Within harmonic transition-state theory on RPBE//rev-vdW-DF2, the decomposition step of surface-bound cyclic C(CH₂)CHCHCHCH to cyclic C(CH)CHCHCHCH plus adsorbed H on Rh(211) is found to have a base-10 logarithm of the forward reaction rate constant in s⁻¹ at 200 °C of 4.9, a base-10 logarithm of the forward reaction rate constant in s⁻¹ at 300 °C of 6.2, a base-10 logarithm of the forward reaction rate constant in s⁻¹ at 400 °C of 7.2, a log10 of the reverse rate constant in s⁻¹ at 300 °C, per site at unit coverages of 9.0 and a base-10 logarithm of the reactive sticking coefficient at 300 °C of 0.0. the surface reaction CH₃NC(CH₃)N* + O* ⟶ CH₃C(N)NCH₂* + OH* on the Cu(111) slab was studied in harmonic transition-state theory on RPBE//rev-vdW-DF2, where its log10 of the forward reaction rate per site in s⁻¹ at unit coverages and 200 °C equals 3.6, its log10 of the forward reaction rate per site in s⁻¹ at unit coverages and 300 °C equals 5.1, its log10 of the forward reaction rate per site in s⁻¹ at unit coverages and 400 °C equals 6.1 and its log10 of the reverse rate constant in s⁻¹ at 300 °C, per site at unit coverages equals 7.5. Within harmonic transition-state theory on rev-vdW-DF2, the surface reaction TiNBr(ads) → TiBr(ads) + N(ads) on TiN(100) with mixed N/Ti termination (remark: this method missed its lab check on barriers; the saddle has no imaginary mode on a rigid slab) is found to have a base-10 logarithm of the forward reaction rate constant in s⁻¹ at 200 °C of -20.6, a base-10 logarithm of the forward reaction rate constant in s⁻¹ at 300 °C of -14.9, a base-10 logarithm of the forward reaction rate constant in s⁻¹ at 400 °C of -10.9 and a log10 of the reverse rate constant in s⁻¹ at 300 °C, per site at unit coverages of 11.0. Within harmonic transition-state theory on rev-vdW-DF2, the reaction Mo(EtCp)2* + O* → Mo(cyclo[C(CHCH3)CHCHCHCH])(EtCp)* + OH* on Mo(110) (remark: this method missed its lab check on barriers; the barrier may be too low, as DFT didn't follow the whole path) is found to have a log10 of the forward reaction rate per site in s⁻¹ at unit coverages and 200 °C of -8.6, a log10 of the forward reaction rate per site in s⁻¹ at unit coverages and 300 °C of -5.0, a log10 of the forward reaction rate per site in s⁻¹ at unit coverages and 400 °C of -2.4 and a log10 of the reverse rate constant in s⁻¹ at 300 °C, per site at unit coverages of 0.2. the reaction 2 NH* → NH2* + N* on N-terminated ε-TaN(10-11) was studied in harmonic transition-state theory on rev-vdW-DF2 (remark: this method missed its lab check on barriers; a much lower path may exist), where its log10 of the forward reaction rate per site in s⁻¹ at unit coverages and 200 °C equals -8.4, its log10 of the forward reaction rate per site in s⁻¹ at unit coverages and 300 °C equals -4.8, its log10 of the forward reaction rate per site in s⁻¹ at unit coverages and 400 °C equals -2.2 and its log10 of the reverse rate constant in s⁻¹ at 300 °C, per site at unit coverages equals 1.0. the reaction H2* + Cl* → HCl* + H* on Co/Si-terminated CoSi2(110) was studied in harmonic transition-state theory on optB88-vdW//rev-vdW-DF2 (remark: the same calculation in rev-vdW-DF2 missed its lab check on barriers), where its log10 of the forward reaction rate per site in s⁻¹ at unit coverages and 200 °C equals 1.2, its log10 of the forward reaction rate per site in s⁻¹ at unit coverages and 300 °C equals 3.2, its log10 of the forward reaction rate per site in s⁻¹ at unit coverages and 400 °C equals 4.6 and its log10 of the reverse rate constant in s⁻¹ at 300 °C, per site at unit coverages equals 10.4. Within harmonic transition-state theory on r2SCAN+rVV10//rev-vdW-DF2, the dissociation of adsorbed Al(CH₃CH(CH₂)CH₃)(acac) into adsorbed Al(CH₃CH(CH₂)CH₃) and adsorbed acac on the Al/Co-terminated CoAl(110) surface (acac: acetylacetonate) (remark: the same calculation in rev-vdW-DF2 missed its lab check on barriers; the program warned about an electronic state; the saddle has no imaginary mode on a rigid slab; DFT didn't follow the whole path; the slab's lower magnetic state isn't used) is found to have a base-10 logarithm of the forward reaction rate constant in s⁻¹ at 200 °C of 4.4, a base-10 logarithm of the forward reaction rate constant in s⁻¹ at 300 °C of 6.1 and a base-10 logarithm of the forward reaction rate constant in s⁻¹ at 400 °C of 7.2. Al(Me-amd)Cl₂(ads) → AlCl₂(ads) + Me-amd(ads) on RhAl(110) (Al/Rh-terminated) (Me-amd: N,N'-dimethylacetamidinate) was studied in harmonic transition-state theory on optB88-vdW//rev-vdW-DF2 (remark: the same calculation in rev-vdW-DF2 missed its lab check on barriers), where its base-10 logarithm of the forward reaction rate constant in s⁻¹ at 200 °C equals 11.8, its base-10 logarithm of the forward reaction rate constant in s⁻¹ at 300 °C equals 12.1, its base-10 logarithm of the forward reaction rate constant in s⁻¹ at 400 °C equals 12.2 and its base-10 logarithm of the reactive sticking coefficient at 300 °C equals 0.0. the reaction Al(CH3CH(CH2)CH3)2(CH3CH(CH3)O)* → Al(CH3CH(CH2)CH3)2* + CH3CH(CH3)O* on Al-terminated γ-TiAl(110) was studied in harmonic transition-state theory on r2SCAN+rVV10//rev-vdW-DF2 (remark: the same calculation in rev-vdW-DF2 missed its lab check on barriers; the slab's lower magnetic state isn't used), where its base-10 logarithm of the forward reaction rate constant in s⁻¹ at 200 °C equals 4.1, its base-10 logarithm of the forward reaction rate constant in s⁻¹ at 300 °C equals 5.7, its base-10 logarithm of the forward reaction rate constant in s⁻¹ at 400 °C equals 6.8, its log10 of the reverse rate constant in s⁻¹ at 300 °C, per site at unit coverages equals 6.7 and its base-10 logarithm of the reactive sticking coefficient at 300 °C equals 0.0. SiBrCH₃(ads) → SiCH₃(ads) + Br(ads) on Si-terminated NbSi₂(101̄2) was studied in harmonic transition-state theory on optB88-vdW//rev-vdW-DF2 (remark: the same calculation in rev-vdW-DF2 missed its lab check on barriers; the saddle has no imaginary mode on a rigid slab; the surface itself rearranges), where its base-10 logarithm of the forward reaction rate constant in s⁻¹ at 200 °C equals 12.0, its base-10 logarithm of the forward reaction rate constant in s⁻¹ at 300 °C equals 12.0, its base-10 logarithm of the forward reaction rate constant in s⁻¹ at 400 °C equals 12.1 and its log10 of the reverse rate constant in s⁻¹ at 300 °C, per site at unit coverages equals 4.6. Within harmonic transition-state theory on RPBE//rev-vdW-DF2, the reaction Ru(acac)3* + O* → Ru(acac)2* + CH3C(O)2CHC(CH3)O* on Ru(0001) (acac: acetylacetonate) (remark: an adsorbed state has a lower form, perhaps behind a barrier; the saddle is only one stage's, and another may be higher; a lower minimum lies just before the saddle; DFT didn't follow the whole path) is found to have a log10 of the forward reaction rate per site in s⁻¹ at unit coverages and 200 °C of -2.6, a log10 of the forward reaction rate per site in s⁻¹ at unit coverages and 300 °C of 0.1 and a log10 of the forward reaction rate per site in s⁻¹ at unit coverages and 400 °C of 2.0. Within harmonic transition-state theory on RPBE//rev-vdW-DF2, COH_ads → CO_ads + H_ads on aluminum-terminated Al₃Ta(110) is found to have a base-10 logarithm of the forward reaction rate constant in s⁻¹ at 200 °C of 6.0, a base-10 logarithm of the forward reaction rate constant in s⁻¹ at 300 °C of 7.3 and a base-10 logarithm of the forward reaction rate constant in s⁻¹ at 400 °C of 8.2. the reaction Ir(acac)(CO)* → Ir(CO)* + acac* on Al/Ir-terminated IrAl(110) (acac: acetylacetonate) was studied in harmonic transition-state theory on r2SCAN+rVV10//rev-vdW-DF2 (remark: the same calculation in rev-vdW-DF2 missed its lab check on barriers; the barrier may be far too high, as the path may not begin at the reactant's lowest pose), where its base-10 logarithm of the forward reaction rate constant in s⁻¹ at 200 °C equals 3.3, its base-10 logarithm of the forward reaction rate constant in s⁻¹ at 300 °C equals 5.3, its base-10 logarithm of the forward reaction rate constant in s⁻¹ at 400 °C equals 6.7 and its log10 of the reverse rate constant in s⁻¹ at 300 °C, per site at unit coverages equals 6.7. CCH₂CH₂CCCHCHC* → CCH₂CH₂C* + CCHCHC* on Ir(111) was studied in harmonic transition-state theory on optB88-vdW//rev-vdW-DF2 (remark: the same calculation in rev-vdW-DF2 missed its lab check on barriers), where its base-10 logarithm of the forward reaction rate constant in s⁻¹ at 200 °C equals -3.1, its base-10 logarithm of the forward reaction rate constant in s⁻¹ at 300 °C equals -0.3, its base-10 logarithm of the forward reaction rate constant in s⁻¹ at 400 °C equals 1.8 and its log10 of the reverse rate constant in s⁻¹ at 300 °C, per site at unit coverages equals -2.2. the elementary step SiHI* + * → SiH* + I* on tetragonal MoSi₂(112) with Si termination was studied in harmonic transition-state theory on RPBE//rev-vdW-DF2 (remark: the surface itself rearranges), where its base-10 logarithm of the forward reaction rate constant in s⁻¹ at 200 °C equals 11.2, its base-10 logarithm of the forward reaction rate constant in s⁻¹ at 300 °C equals 11.5, its base-10 logarithm of the forward reaction rate constant in s⁻¹ at 400 °C equals 11.7 and its log10 of the reverse rate constant in s⁻¹ at 300 °C, per site at unit coverages equals 8.0. the reaction SiFI3* → SiI3* + F* on Si-terminated C49-TiSi2(021) (axes a < c < b) was studied in harmonic transition-state theory on optB88-vdW//rev-vdW-DF2 (remark: the same calculation in rev-vdW-DF2 missed its lab check on barriers; the path may rise further; only an estimate, as no saddle converged), where its base-10 logarithm of the forward reaction rate constant in s⁻¹ at 200 °C equals 12.9, its base-10 logarithm of the forward reaction rate constant in s⁻¹ at 300 °C equals 12.9, its base-10 logarithm of the forward reaction rate constant in s⁻¹ at 400 °C equals 12.9 and its base-10 logarithm of the reactive sticking coefficient at 300 °C equals 0.0. Within harmonic transition-state theory on r2SCAN+rVV10//rev-vdW-DF2, SiHCl₂_ads → SiCl₂_ads + H_ads on silicon-terminated Mo₃Si(110) (remark: the same calculation in rev-vdW-DF2 missed its lab check on barriers) is found to have a base-10 logarithm of the forward reaction rate constant in s⁻¹ at 200 °C of 9.6, a base-10 logarithm of the forward reaction rate constant in s⁻¹ at 300 °C of 10.2, a base-10 logarithm of the forward reaction rate constant in s⁻¹ at 400 °C of 10.7 and a log10 of the reverse rate constant in s⁻¹ at 300 °C, per site at unit coverages of 11.8. CH₂CHCH* decomposition to C₂H₂* + CH₂* on an Si-terminated MnP-type RhSi(011) slab with axes labelled so that b < a < c was studied in harmonic transition-state theory on optB88-vdW//rev-vdW-DF2 (remark: the same calculation in rev-vdW-DF2 missed its lab check on barriers), where its base-10 logarithm of the forward reaction rate constant in s⁻¹ at 200 °C equals -4.8, its base-10 logarithm of the forward reaction rate constant in s⁻¹ at 300 °C equals -1.7, its base-10 logarithm of the forward reaction rate constant in s⁻¹ at 400 °C equals 0.5 and its log10 of the reverse rate constant in s⁻¹ at 300 °C, per site at unit coverages equals 3.7. Within harmonic transition-state theory on RPBE//rev-vdW-DF2, the reaction AlBr2I* → AlBr2* + I* on Al-terminated Al3Ti(110) (remark: no saddle was found on the path) is found to have a base-10 logarithm of the forward reaction rate constant in s⁻¹ at 200 °C of 12.7, a base-10 logarithm of the forward reaction rate constant in s⁻¹ at 300 °C of 12.9, a base-10 logarithm of the forward reaction rate constant in s⁻¹ at 400 °C of 13.0, a log10 of the reverse rate constant in s⁻¹ at 300 °C, per site at unit coverages of 11.7 and a base-10 logarithm of the reactive sticking coefficient at 300 °C of 0.0. Within harmonic transition-state theory on r2SCAN+rVV10//rev-vdW-DF2, the reaction of Al(CH₃CH(CH₂)CH₃)3Cl* with ScCl₂* to give Al(CH₃CH(CH₂)CH₃)2Cl* and Sc(CH₃CH(CH₂)CH₃)Cl₂* on the Al/Sc-terminated (111) surface of Al₃Sc (remark: the same calculation in rev-vdW-DF2 missed its lab check on barriers; the saddle is only one stage's, and another may be higher; DFT didn't follow the whole path) is found to have a log10 of the forward reaction rate per site in s⁻¹ at unit coverages and 200 °C of 9.3, a log10 of the forward reaction rate per site in s⁻¹ at unit coverages and 300 °C of 10.0, a log10 of the forward reaction rate per site in s⁻¹ at unit coverages and 400 °C of 10.4 and a log10 of the reverse rate constant in s⁻¹ at 300 °C, per site at unit coverages of 1.0. the reaction Ta(CH3C(CH2)(CH3)N)(N(CH3)2)3* → Ta(N(CH3)2)3* + CH3C(CH2)(CH3)N* on Si-terminated TaSi2(10-12) was studied in harmonic transition-state theory on r2SCAN+rVV10//rev-vdW-DF2 (remark: the same calculation in rev-vdW-DF2 missed its lab check on barriers; the barrier may be far too high, as the path may not begin at the reactant's lowest pose), where its base-10 logarithm of the forward reaction rate constant in s⁻¹ at 200 °C equals -11.4, its base-10 logarithm of the forward reaction rate constant in s⁻¹ at 300 °C equals -7.3, its base-10 logarithm of the forward reaction rate constant in s⁻¹ at 400 °C equals -4.4 and its log10 of the reverse rate constant in s⁻¹ at 300 °C, per site at unit coverages equals -21.3. Within harmonic transition-state theory on r2SCAN+rVV10//rev-vdW-DF2, the step W(CH₃)₆* + H* → W(CH₃)₅* + CH₄* on the Si-terminated (112) facet of the tetragonal phase of WSi₂ (remark: the same calculation in rev-vdW-DF2 missed its lab check on barriers) is found to have a log10 of the forward reaction rate per site in s⁻¹ at unit coverages and 200 °C of 0.7, a log10 of the forward reaction rate per site in s⁻¹ at unit coverages and 300 °C of 2.7, a log10 of the forward reaction rate per site in s⁻¹ at unit coverages and 400 °C of 4.0 and a log10 of the reverse rate constant in s⁻¹ at 300 °C, per site at unit coverages of -8.2. δ-Ni₂Si(100) (axes b < a < c), Ni-terminated: cyclo[C(CH₂CH₃)CH₂CH₂CH₂CH₂]* → cyclo[C(CH₂CH₃)CH₂CH₂CH₂CH]* + H* was studied in harmonic transition-state theory on rev-vdW-DF2 (remark: this method missed its lab check on barriers), where its base-10 logarithm of the forward reaction rate constant in s⁻¹ at 200 °C equals 13.0, its base-10 logarithm of the forward reaction rate constant in s⁻¹ at 300 °C equals 13.1, its base-10 logarithm of the forward reaction rate constant in s⁻¹ at 400 °C equals 13.1 and its log10 of the reverse rate constant in s⁻¹ at 300 °C, per site at unit coverages equals 8.7. *CH₃N(C)CH₂C → *CH₃N(C)CHC + *H over Ni(111) was studied in harmonic transition-state theory on rev-vdW-DF2 (remark: this method missed its lab check on barriers), where its base-10 logarithm of the forward reaction rate constant in s⁻¹ at 200 °C equals 4.1, its base-10 logarithm of the forward reaction rate constant in s⁻¹ at 300 °C equals 5.6, its base-10 logarithm of the forward reaction rate constant in s⁻¹ at 400 °C equals 6.7 and its log10 of the reverse rate constant in s⁻¹ at 300 °C, per site at unit coverages equals 4.3.